| Crystal | Space group | Case | Functional | Remark | Result |
|---|---|---|---|---|---|
| amorphous multicomponent oxide with In, Ga and Zn cations in a mole ratio of 1:3:6 | - | Ga atom (bonded to 4 O; 3.95 Å from the defect) at interstitial H (charge +1; as a hydroxyl; nearest metals Zn at 2.5 Å, Zn at 2.5 Å, Zn at 2.6 Å, Ga at 3.1 Å and In at 3.6 Å) | HSE06 on r2SCAN geometries | such values missed their lab check; a learned potential made the glass; includes a lasting rearrangement of the glass | C_Q(⁷¹Ga) 15.8 MHz |
| cubic PdAl | P213, No. 198 | Al self-interstitial | DFT (r2SCAN) | not checked against measurements; its lowest form is Al on Pd's site plus Pd interstitial | pair binding energy (positive if bound) for Al on Pd's site and Pd interstitial 1.24 eV |
| adsorbate-free AlN(10-10) | - | ordered monolayer of the amine C12H27N (R-NH2 → RNH2*, R = dodecyl), grafting density 4.32 molecules/nm², 2 per simulation cell | rev-vdW-DF2 | not checked against measurements; protons moved, so the layer isn't quite the equation's product | per-molecule reaction energy ΔEr (from the uncoated surface and gaseous reactant, ΔEr < 0 favorable) -3.29 eV; reaction energy per unit area relative to the uncoated surface and gas-phase molecules (negative = favorable) -14.2 eV/nm² |
| gallium monophosphide | - | substitutional Sn on the P site, charge +1, spin 1, about C3v symmetry, nucleus: Sn with 4 Ga at 2.53 to 2.65 Å, part of the defect and with the most spin | hybrid DFT (HSE06) | the ground state is unsure; the isotropic part lacks core polarization | a_iso(¹¹⁹Sn) 275 MHz; A_dip(¹¹⁹Sn) (A∥ = A_iso + 2A_dip) 162 MHz |
| gas-phase dissociative electron attachment e⁻ + S(OiPr)2 → S(OiPr)⁻ + OiPr | - | - | CCSD(T)//ωB97X-D3(BJ) | not checked against measurements | thermodynamic threshold (T = 0 K) 1.17 eV |
| CH3CH2CH* → CH3CH2C* + H* on Si-terminated HfSi(210) (b < c < a) | - | - | harmonic transition-state theory on optB88-vdW//rev-vdW-DF2 | the same calculation in rev-vdW-DF2 missed its lab check on barriers | base-10 logarithm of the forward reaction rate constant in s⁻¹ at 200 °C 2.8; base-10 logarithm of the forward reaction rate constant in s⁻¹ at 300 °C 4.7; base-10 logarithm of the forward reaction rate constant in s⁻¹ at 400 °C 6.0; log₁₀(k_−1/s⁻¹), reverse step, per site with θ = 1 for each reacting adsorbate, T = 300 °C 6.9 |
| elemental silicon | - | Pt substitutional neighboring a Sn substitutional, charge -1, spin 1/2, about C1 symmetry, nucleus: Si with 1 Pt at 2.31 Å and 3 Si at 2.33 to 2.37 Å, 2.31 Å from the atom with the most spin | hybrid DFT (HSE06) | sensitive to the k-mesh; rough, as it's sensitive to the k-mesh; the isotropic part lacks core polarization | weakest principal silicon-29 hyperfine coupling -99.9 MHz; ²⁹Si hyperfine parameter A2 (principal values ordered by magnitude) -102 MHz; largest-magnitude principal value of the ²⁹Si hyperfine tensor -156 MHz |
| wurtzite Zn0.67Mg0.33O(0001) capacitor with Zr-terminated ZrB2(0001) electrodes under short-circuit boundary conditions | - | 8 cation planes thick, ordered alloy with zigzag chains of the rarer cation, AlB2-type ZrB2 strained to fit the film, single domain, planes counted from the interface that the polarization points away from | r2SCAN+rVV10 | not checked against measurements; an interface reacted | out-of-plane component of the cation–anion relative polar displacement for cation layer 1 1.03 Å; out-of-plane component of the cation–anion relative polar displacement for cation layer 2 0.66 Å; out-of-plane component of the cation–anion relative polar displacement for cation layer 3 0.63 Å; out-of-plane component of the cation–anion relative polar displacement for cation layer 4 0.63 Å; out-of-plane component of the cation–anion relative polar displacement for cation layer 5 0.62 Å; out-of-plane component of the cation–anion relative polar displacement for cation layer 6 0.62 Å |
| polar orthorhombic (Pca21) Hf0.25Zr0.75O2 with La on 6.25% of the cation sites and compensating vacancies on 1.56% of the O sites | - | zero stress, one Zr23Hf7La2O63 SQS supercell, coherent switching path through the t-phase | r2SCAN+rVV10 | this method missed its lab check; real films switch at far lower fields | forward-switching intrinsic Ec, from the steepest gradient of the energy–polarization path 8.5 MV/cm; homogeneous-switching coercive field from the path's steepest slope, backward 4.3 MV/cm |
| hydroxylated anatase TiO2(001), with 4.7 terminal OH per nm² | - | O atom (in C6H18N3O3Ti; bonded to 2 O) of the adsorbed product of the step O-Ti(NMe2)3* + O3 → O-Ti(NMe2)2(NMeCH2-OOOH)* (earlier: Ti(NMe2)4 binds at O-H and loses NMe2 as HNMe2), coverage 0.78 per nm² | r2SCAN ΔSCF on r2SCAN+rVV10 geometries | not checked against measurements; the real surface's full reconstruction is left out; the product may have lower forms | initial-state part of the O 1s shift (relative to O bonded to 2 O in gaseous O3) -4.27 eV |
| ZnO:Ti (P6_3mc, N_Ti = 5.9×10²⁰ cm⁻³, substitutional on 1.39% of the Zn sublattice) | - | neutral dopants arranged periodically, cell fixed to the undoped r2SCAN cell | DFT (r2SCAN) | not checked against measurements | ⟨Δa/a⟩ expected on full cell relaxation 0.187 %; (c − c₀)/c₀ expected on cell optimisation 0.225 %; relative change in lattice parameter perpendicular to c at zero stress 0.167 %; ratio of linear lattice strain to dopant concentration, ε/N 3.17 Å^3; calculated lattice-strain contribution to the doping-induced band gap change -0.009 eV |
| amorphous multicomponent oxide with In, Ga and Zn cations in a mole ratio of 3:2:1 | - | In atom (bonded to 5 O; to 6 O without the defect; 2.10 Å from the defect) at an O vacancy (charge 0; the missing O was bonded to 3 In and 1 Zn; nearest metals In at 1.9 Å, Zn at 1.9 Å, In at 2.1 Å, In at 3.2 Å and Zn at 3.5 Å) | DFT (r2SCAN) | not checked against measurements; a learned potential made the glass; it may ionize in a larger cell; with the core hole its sign may differ | initial-state In 1s core-level binding energy shift relative to the In average in the defect-free film 0.09 eV; initial-state In 1s core-level binding energy shift relative to the same atom in the defect-free structure 0.32 eV |